crystal; symmetry; system; theory; remark; result
gas-phase reaction Al(C2H5)2I → AlH(C2H5)I + C2H4; -; -; r2SCAN-D4//PBE0-D3(BJ); "the same calculation in ωB97M-V missed its lab check on main-group barriers; the saddle lies below the separated products"; ΔH‡_298 (single step) 120.0 kJ mol⁻¹
4H-SiC (P63mc) with B on 0.781% of the Si sites (3.8×10²⁰ cm⁻³); -; periodic array of neutral dopants, site beside 4 C (hexagonal), at the undoped r2SCAN lattice, site symmetry 3m, no spin-orbit coupling; r²SCAN; "the same calculation in HSE06 missed its lab check; another form is close in energy, and other methods may prefer it"; "optical effective mass along c of the undoped host in the rigid-band approximation at the same hole concentration 1.22 m0; optical mass m*_opt normal to c (undoped host, rigid bands, same hole concentration) 1.17 m0"
H-passivated Si(100)-2×1 surface made up of H–Si–Si–H dimers; -; band of the Si-H stretch of SiH bonded to three Si (8 modes per cell), supercell cross-section 1.2 nm²; PBEsol; "not checked against measurements; rough, from few k-points"; IR band intensity per simulation cell (sum over both field directions parallel to the surface) 150 km/mol
gas-phase ion-pair formation e⁻ + (SiMe2OMe)2O → CH3OSi(CH3)2OSi(CH3)2OCH2⁺ (rearranged) + H⁻ + e⁻; -; parent molecule: 1,3-dimethoxytetramethyldisiloxane; B2GP-PLYP-D3(BJ)//ωB97X-D3(BJ); not checked against measurements; thermochemical threshold Eth(0 K) 9.23 eV
the reaction cyclo[C(CHCH2)CHCHCHCHCH]* + O* → cyclo[C(CHCH)CHCHCHCHCH]* + OH* on Ru(10-15); -; -; harmonic transition-state theory on RPBE//rev-vdW-DF2; -; "log₁₀(k1/s⁻¹), forward step, per site with θ = 1 for each adsorbed reactant, T = 200 °C -6.0; log₁₀(k1/s⁻¹), forward step, per site with θ = 1 for each adsorbed reactant, T = 300 °C -2.8; log₁₀(k1/s⁻¹), forward step, per site with θ = 1 for each adsorbed reactant, T = 400 °C -0.5; log10(k_rev/s⁻¹) at 300 °C, per site at unit coverages 1.1"
an isolated pair of neutral In and W atoms; -; lowest electronic state found, spin-unrestricted; scalar-relativistic r2SCAN; -; "⟨S²⟩ at 1.5 Å 3.87; ⟨S²⟩ at 1.6 Å 3.85; ⟨S²⟩ at 1.8 Å 3.87; ⟨S²⟩ at 2 Å 8.89; ⟨S²⟩ at 2.2 Å 8.99; ⟨S²⟩ at 2.4 Å 8.78"
anatase TiO2 co-doped with 1 Ga and 1 V on Ti sites per 8 formula units; -; lowest in energy of the arrangements tried, relaxed to σij = 0, P-42m space group, ideal anatase frame with a ≤ b, one domain, fixed-strain response at 0 K; r2SCAN+rVV10 with PBEsol's Born charges and ε∞; this method missed its lab check; "large-signal εr (E ∥ b, ±1 MV/cm) 64.3; induced dipole moment per unit volume along b in a 1 MV/cm field 5.61 μC/cm2; stored energy density ∫E dP from 0 to 1 MV/cm along b 2.71 J/cm³"
lone Ru adatom on the Mg-alloyed Mo(110) surface, with Mg in 25% of top-layer sites; -; -; transition-state theory on r2SCAN+rVV10; "not checked against measurements; the added element's arrangement is assumed; the prefactor is assumed, and may be tenfold off"; "kex per path, adatom ↔ surface atom (T = 25 °C) 3.3e-17 s⁻¹; kex per path, adatom ↔ surface atom (T = 100 °C) 2.1e-11 s⁻¹; kex per path, adatom ↔ surface atom (T = 250 °C) 8.5e-05 s⁻¹; kex per path, adatom ↔ surface atom (T = 400 °C) 0.39 s⁻¹"
clean W(110) vs. a-Si3N4, σ(NH2) = 4.3 nm⁻², σ(NH) = 4.3 nm⁻²; -; initial uptake of AlCl3 with no inhibitor, precursor pressure of 10 Pa; transition-state theory on rev-vdW-DF2//r2SCAN+rVV10 (no better than guessing on published processes); "this method missed its lab check on sticking probabilities; first steps on ideal surfaces, not a film's selectivity; one patch of a glass that a learned potential made; the slab has a lower form; this approach missed its lab check on selectivity; uptake on Si3N4 may be too high; uptake on W(110) may be too high"; "log10 uptake rate on W(110) minus log10 uptake rate on Si3N4 at 150 °C 0.0; log10 uptake rate on W(110) minus log10 uptake rate on Si3N4 at 250 °C 0.0; log10 uptake rate on W(110) minus log10 uptake rate on Si3N4 at 350 °C 0.0"
cubic W; Im-3m; vacancy-trapped helium; PBEsol on rescaled r2SCAN geometries; not checked against measurements; "base-10 logarithm of the number of vacancies per host atom needed to bind half of the helium atoms at 100 °C -61.7; base-10 logarithm of the number of vacancies per host atom needed to bind half of the helium atoms at 400 °C -33.9; base-10 logarithm of the number of vacancies per host atom needed to bind half of the helium atoms at 800 °C -20.9"
InGaZnO4 (amorphous, low density, 5.24 g/cm³); -; "Zn atom (neighbours O at 1.87 and 1.91 Å; nearest metal In at 2.91 Å; 1.84 Å from the defect) at an O vacancy holding one H (charge 0; as H on metal; the missing O was bonded to 1 In and 2 Zn; nearest metals Zn at 1.8 Å, In at 1.9 Å, Zn at 2.1 Å, Zn at 2.5 Å and Zn at 3.2 Å)"; r²SCAN; "not checked against measurements; a learned potential made the glass; the isotropic part lacks core polarization; this form is never the stable one in HSE06"; "isotropic ⁶⁷Zn hyperfine coupling constant 202 MHz; ⁶⁷Zn hyperfine coupling Axx (smallest-magnitude principal value) 192 MHz; ⁶⁷Zn hyperfine tensor eigenvalue of second-largest magnitude 197 MHz; ⁶⁷Zn hyperfine tensor eigenvalue of greatest magnitude 217 MHz"
monoclinic ZrO2; -; (Ge_{Zr} + F_{i}) complex, ground-state structure at each charge state q; r²SCAN; not checked against measurements; "relaxation volume (charge state -1, electron reservoir at the VBM) -2.2 Å^3; relaxation volume at charge -1, Fermi level at the bottom of the conduction band -2.3 Å^3; dE_f/dε_∥ ((001) biaxial strain, tension positive, charge state -1, EF = E_VBM) 161 meV/%; rate of change of formation energy with axial tensile strain, stress applied along [100] only, charge -1, electron chemical potential at the valence band maximum 84 meV/%"